Q: What does LAK give for tetragonal Zr2Si2TeSe [P4mm]?
A: The density of states within about 0.2 eV of the Fermi level is 0.126 states/eV per atom.